Formula, Case, Method, Remark, Result
amorphous HfO2 with 6.7 OH per nm², "reaction O-H* + Ru(tmm)(CO)3 → O-Ru(CO)3(tmm·H)* (Ru(tmm)(CO)3 = tricarbonyl(trimethylenemethane)ruthenium) at a full inhibitor layer of (dimethylamino)trimethylsilane (bound by SiMe3(NMe2) + H* → SiC3H9* + C2H7N; 2.5 per nm²), less one molecule per cell,, 1.19 nm² cell, gas at 10 Pa", transition-state theory on r2SCAN+rVV10, not checked against measurements; one patch of a glass that a learned potential made; with estimated vibrations, log10 of the prefactor of the reaction from the adsorbed state in s⁻¹ (250 °C) 11.9; log10 of the rate constant of the reaction from the adsorbed state in s⁻¹ (250 °C) -5.6
Cu(111) (clean surface), "reaction [C4H9S]* + Ru(dmbd)(CO)3 → [C4H9S]Ru(dmbd)(CO)2* + CO (Ru(dmbd)(CO)3 = tricarbonyl(2,3-dimethylbutadiene)ruthenium) at a full inhibitor layer of butanethiol (bound by BuSH → C4H9S* + ½ H2; 6.1 per nm²), less one molecule per cell,, 1.48 nm² supercell, gas pressure 10 Pa", transition-state theory on r2SCAN+rVV10, not checked against measurements; a higher saddle may lie on the way; a spectator ligand has slipped on or left its metal; with estimated vibrations, log10 of the prefactor of the reaction from the adsorbed state in s⁻¹ (250 °C) 11.1; log10 of the rate constant of the reaction from the adsorbed state in s⁻¹ (250 °C) -19.6
a-Si3N4 with 4.3 NH2/nm² and 4.3 NH/nm², "reaction [C5H7O2]* + Ru(EtCp)(dmpd) → dmpd* + [C5H7O2]Ru(EtCp) (Ru(EtCp)(dmpd) = (2,4-dimethylpentadienyl)(ethylcyclopentadienyl)ruthenium) at a full inhibitor layer of acetylacetone (enol) (bound by Hacac + NH2* → C5H7O2* + NH3; 3.4 per nm²), less one molecule per cell,, 1.16 nm² supercell, gas pressure 10 Pa", transition-state theory on r2SCAN+rVV10, "not checked against measurements; crowded by its periodic images; from a constrained structure, not a true saddle; its edge-sharing tetrahedra may be unusually reactive; one patch of a glass that a learned potential made; the slab has a lower form; with estimated vibrations", log10 of the prefactor of the reaction from the adsorbed state in s⁻¹ (250 °C) 14.3; log10 of the rate constant of the reaction from the adsorbed state in s⁻¹ (250 °C) -54.7
clean TiN (100) facet, "reaction [C2H3O2]* + Mo(cht)(CO)3 → [C2H3O2]Mo(cht)(CO)2* + CO (Mo(cht)(CO)3 = tricarbonyl(cycloheptatriene)molybdenum) at a full inhibitor layer of acetic acid (bound by AcOH → C2H3O2* + ½ H2; 5.6 per nm²), 1.78 nm² supercell, gas pressure 10 Pa", transition-state theory on r2SCAN+rVV10, "not checked against measurements; from a constrained structure, not a true saddle; with estimated vibrations", log10 of the prefactor of the reaction from the adsorbed state in s⁻¹ (250 °C) 10.8; log10 of the rate constant of the reaction from the adsorbed state in s⁻¹ (250 °C) -31.2
"SiOCH, modeled as methylated amorphous SiO2 with 2.8 Si-CH3 and 1.4 OH per nm²", "reaction O-[C4H12NSi]* + Ru(dmpd)2 → O-Ru(dmpd)* + [C4H12NSi]dmpd (Ru(dmpd)2 = bis(2,4-dimethylpentadienyl)ruthenium) at a full inhibitor layer of bis(dimethylamino)dimethylsilane (bound by SiMe2(NMe2)2 + H* → SiC4H12N* + C2H7N; 0.7 per nm²), 1.45 nm² supercell, gas pressure 10 Pa", transition-state theory on r2SCAN+rVV10, "not checked against measurements; from a constrained structure, not a true saddle; one patch of a glass that a learned potential made; the slab may have a lower form; with estimated vibrations", log10 of the prefactor of the reaction from the adsorbed state in s⁻¹ (250 °C) 14.4; log10 of the rate constant of the reaction from the adsorbed state in s⁻¹ (250 °C) -31.1
non-crystalline Ta2O5 with 4.7 surface OH groups per square nanometer, "reaction [C6H6N]* + MoO2Cl2 → Cl* + [C6H6N]MoO2Cl at a full inhibitor layer of aniline (bound by aniline + OH* → C6H6N* + H2O; 3.9 per nm²), less one molecule per cell,, 1.27 nm² supercell, gas pressure 10 Pa", transition-state theory on r2SCAN+rVV10, not checked against measurements; one patch of a glass that a learned potential made; the slab has a lower form; with estimated vibrations, log10 of the prefactor of the reaction from the adsorbed state in s⁻¹ (400 °C) 12.7; log10 of the rate constant of the reaction from the adsorbed state in s⁻¹ (400 °C) 7.5
Mo(110) (clean surface), "reaction Ru(tmm)(CO)3 → Ru(tmm)(CO)2* + CO* (Ru(tmm)(CO)3 = tricarbonyl(trimethylenemethane)ruthenium) at a full inhibitor layer of bis(dimethylamino)dimethylsilane (bound by SiMe2(NMe2)2 → SiC6H17N2* + ½ H2; 2.0 per nm²), 1.54 nm² supercell, gas pressure 10 Pa", transition-state theory on r2SCAN+rVV10, "not checked against measurements; from a constrained structure, not a true saddle; the inhibitors move aside, over an unknown barrier; the rate leaves out the wait in a deeper state, so may be far too fast; the top may be a constrained point on the way into the layer; with estimated vibrations", log10 of the prefactor of the reaction from the adsorbed state in s⁻¹ (250 °C) 11.0; log10 of the rate constant of the reaction from the adsorbed state in s⁻¹ (250 °C) 10.7
Cu2O(100) with 5.6 bridging OH per nm² (a model of copper's native oxide), "reaction O-H* + Hf(NMe2)4 → O-Hf(NMe2)3* + HNMe2 (Hf(NMe2)4 = tetrakis(dimethylamido)hafnium) at a full inhibitor layer of aniline (bound by aniline + OH* → C6H6N* + H2O; 4.2 per nm²), 1.43 nm² cell, gas at 10 Pa", transition-state theory on r2SCAN+rVV10, "not checked against measurements; from a constrained structure, not a true saddle; with estimated vibrations", log10 of the prefactor of the reaction from the adsorbed state in s⁻¹ (250 °C) 9.9; log10 of the rate constant of the reaction from the adsorbed state in s⁻¹ (250 °C) -31.9
non-crystalline TiO2 with 4.1 surface OH groups per square nanometer, "reaction AcOH → OAc* + H* (by O-H scission; AcOH = acetic acid), 1.46 nm² supercell, gas pressure 10 Pa", transition-state theory on r2SCAN+rVV10, this method missed its lab check on sticking probabilities; one patch of a glass that a learned potential made; with estimated vibrations, log10 of the prefactor of the reaction from the adsorbed state in s⁻¹ (250 °C) 12.4; log10 of the rate constant of the reaction from the adsorbed state in s⁻¹ (250 °C) 11.1
non-crystalline Al2O3 with 7.2 surface OH groups per square nanometer, "reaction O-H* + Mo(PhEt)2 → O-Mo(PhEt)(PhEt·H)* (Mo(PhEt)2 = bis(ethylbenzene)molybdenum) at a full inhibitor layer of ethanol (bound by EtOH + OH* → C2H5O* + H2O; 5.4 per nm²), less one molecule per cell,, 1.11 nm² supercell, gas pressure 10 Pa", transition-state theory on r2SCAN+rVV10, not checked against measurements; a spectator ligand has slipped on or left its metal; an unconfirmed saddle; crowded by its periodic images; one patch of a glass that a learned potential made; the slab has a lower form; with estimated vibrations, log10 of the prefactor of the reaction from the adsorbed state in s⁻¹ (250 °C) 12.2; log10 of the rate constant of the reaction from the adsorbed state in s⁻¹ (250 °C) -12.0
W(110) (clean surface), "reaction Mo(C6H6)2 → Mo(C6H6)* + C6H6* at a full inhibitor layer of acetylacetone (enol) (bound by Hacac → C5H7O2* + ½ H2; 2.7 per nm²), 1.48 nm² supercell, gas pressure 10 Pa", transition-state theory on r2SCAN+rVV10, "not checked against measurements; a structure isn't fully relaxed; from a constrained structure, not a true saddle; the inhibitors move aside, over an unknown barrier; with estimated vibrations", log10 of the prefactor of the reaction from the adsorbed state in s⁻¹ (250 °C) 11.0; log10 of the rate constant of the reaction from the adsorbed state in s⁻¹ (250 °C) -44.2
bare Ru(0001), "reaction [C6H5N]H* + AlEt3 → [C6H5N]AlEt2* + C2H6 (AlEt3 = triethylaluminium) at a full inhibitor layer of aniline (bound by aniline → C6H6N* + ½ H2; 1.9 per nm²), 1.57 nm² cell, gas at 10 Pa", transition-state theory on r2SCAN+rVV10, not checked against measurements; a higher saddle may lie on the way; with estimated vibrations, log10 of the prefactor of the reaction from the adsorbed state in s⁻¹ (250 °C) 13.0; log10 of the rate constant of the reaction from the adsorbed state in s⁻¹ (250 °C) 1.9
amorphous MoO3 with 4.1 OH per nm² (a model of molybdenum's native oxide), "reaction Ru(EtCp)(NC4H4) → C11H12NRu* + H* (by C-H scission; Ru(EtCp)(NC4H4) = (ethylcyclopentadienyl)(pyrrolyl)ruthenium), 1.46 nm² cell, gas at 10 Pa", transition-state theory on r2SCAN+rVV10, "this method missed its lab check on sticking probabilities; an upper limit; from a constrained structure, not a true saddle; its electronic state is in doubt; one patch of a glass that a learned potential made; with estimated vibrations", log10 of the prefactor of the reaction from the adsorbed state in s⁻¹ (250 °C) 12.6; log10 of the rate constant of the reaction from the adsorbed state in s⁻¹ (250 °C) -14.8
"Si0.5Ge0.5(100), with OH on each dimer's Si and H on its Ge, on alternate sides of the row", "reaction Ge-H* + SiMe3(NMe2) → Ge-SiMe3* + HNMe2 (SiMe3(NMe2) = (dimethylamino)trimethylsilane), 1.22 nm² supercell, gas pressure 10 Pa", transition-state theory on r2SCAN+rVV10, this method missed its lab check on sticking probabilities; one random arrangement of the alloy; with estimated vibrations, log10 of the prefactor of the reaction from the adsorbed state in s⁻¹ (250 °C) 11.7; log10 of the rate constant of the reaction from the adsorbed state in s⁻¹ (250 °C) -0.4